compound; space group; case; theory; remark; result
gaseous W(NEtMe)6; -; -; PBE0-D3(BJ); -; "W-N bond length (central atom to ligand) 2.030 Å; partial charge on the central W from IAO population analysis 1.62 e; net atomic charge of the central tungsten atom by Bader partitioning 2.74 e"
a-InGaZnO4 (low density, 4.75 g/cc); -; "O atom (bonded to 1 In and 3 Ga; 3.66 Å from the defect) at an O vacancy (charge 0; the missing O was bonded to 1 In, 1 Ga and 2 Zn; nearest metals Zn at 2.1 Å, Ga at 2.2 Å, In at 2.3 Å, Zn at 2.4 Å and Zn at 3.0 Å)"; HSE06 on r2SCAN geometries; "such values missed their lab check; a learned potential made the glass"; ¹⁷O QCC (C_Q) 5.06 MHz
free-standing (010) slab of polar orthorhombic (Pca21) Hf0.5Zr0.5O2 with 6 cation layers; -; polarization along c, alternating Hf/Zr cation planes, 27 Å² surface cell with 1 O added per face in a peroxo configuration; one-shot HSE06 on r2SCAN+rVV10 orbitals and geometries; "not checked against measurements; the k-mesh can miss a band edge"; "E_vac − E_VBM at the surface with the higher E_vac 8.18 eV; lower of the two faces' vacuum levels minus the valence band edge energy 8.08 eV; electron affinity χ on the side with the higher vacuum level 2.79 eV; electron affinity of the surface with the lower vacuum level 2.68 eV; calculated band gap (counting any surface states) 5.39 eV"
alpha-quartz SiO2; P3221; Sn on Si's site next to a vacancy of O, net spin 1 μB at charge +1 and 0 μB at charge 0; HSE; "one charge is never the lowest (negative U); such energies were too low in their lab check"; "vertical optical emission energy, conduction band to defect, charge +1 before capture 3.57 eV; vertical photoionization energy for hole emission from charge state +1 4.25 eV"
Mg_Ti–V_O pair at a (100)-oriented 180° domain wall of tetragonal PbTiO3; -; a and b lattice-matched to SrTiO3, defect complex of charge 0 at fractional coordinates (0.5, 0.5, 0.5) and (0.5, 0.5, 0) of the nonpolar parent phase, one per 65 Å² of wall, flat-wall motion imposed; LDA on r2SCAN+rVV10 geometries; "not checked against measurements; the defect partly reverses its neighbours; may not be converged with the cell's length"; "domain-wall step barrier through the defect, easier direction 0.213 eV; domain-wall step barrier through the defect, harder direction 0.223 eV; ΔE_barrier for the DW to pass the defect, overall, easier direction 0.483 eV; overall migration barrier of the domain wall past the defect in the harder direction 0.674 eV"
the reaction Rh(acac)3(g) + 12 O2(g) → Rh(s) + 15 CO2(g) + 21/2 H2(g); -; acac: acetylacetonate; ωB97M-V with measured sublimation enthalpies; this method missed its lab check; enthalpy of reaction at 298 K -48.54 eV
gas-phase reaction TeCl2 + H2O → TeCl(OH) + HCl; -; -; ωB97M(2)//PBE0-D3(BJ); "not checked against measurements; the barrier from the reactants' complex may be much higher"; HTS − ΣH(separated reactants) at 298 K, one step 53.1 kJ mol⁻¹
amorphous In-Ga-Zn oxide (In:Ga:Zn = 3:1:2); -; In atom (bonded to 5 O at 2.06 to 2.30 Å), defect-free, quenched sample 3; r²SCAN; "such values missed their lab check, which had only other elements; a learned potential made the glass"; "¹¹⁵In quadrupolar coupling constant C_Q 174 MHz; EFG asymmetry parameter η 0.61"
isolated neutral Ne–Rh atom pair; -; energetically lowest electronic state obtained; scalar-relativistic r2SCAN; -; "energy of the second-lowest electron configuration found relative to the lowest at r = 2.4 Å 0.10 eV; energy of the second-lowest electron configuration found relative to the lowest at r = 2.6 Å 0.06 eV; energy of the second-lowest electron configuration found relative to the lowest at r = 2.8 Å 0.03 eV"
barium-doped HfO2, monoclinic P21/c polymorph, 3.12% cation-site substitution, 1.56% of O sites vacant as compensation; -; σ = 0, single SQS configuration, Hf31BaO63; GGA-PBEsol; not checked against measurements; energy referenced to the polar Pca21 structure -44.2 meV per formula unit
Ir(111) surface with a 1/4 ML (2×2) oxygen overlayer in fcc hollow sites; -; "surface Ir atom (bonded to O and 9 Ir, and to In of the adsorbate; 1.2 Å below the adsorbate-free surface's top heavy atom; one of 3 alike) beside intact adsorbed InMe3, at a coverage of 0.98/nm²"; r2SCAN ΔSCF on r2SCAN+rVV10 geometries; "its lab check passed, but had no case like this; at best metastable, as a reacted form is lower"; "Fermi-referenced Ir 4f7/2 XPS binding energy calibrated to a single measured peak 60.69 eV; iridium 4f7/2 core-electron binding energy shift (ΔCEBE) from the same level in the substrate -0.12 eV; initial-state Ir 4f7/2 chemical shift referenced to the substrate signal -0.14 eV; screening component of the substrate-referenced iridium 4f7/2 binding-energy shift 0.02 eV"
cubic CaCu4In; F-43m; structure optimized with r2SCAN; r2SCAN + spin-orbit coupling; -; "ballistic-limit conductance per cross-sectional area, current crossing the (001) plane 0.598 ×10¹⁵ S/m²; ballistic-limit conductance per cross-sectional area, current crossing the (110) plane 0.650 ×10¹⁵ S/m²; ballistic-limit conductance per cross-sectional area, current crossing the (111) plane 0.644 ×10¹⁵ S/m²"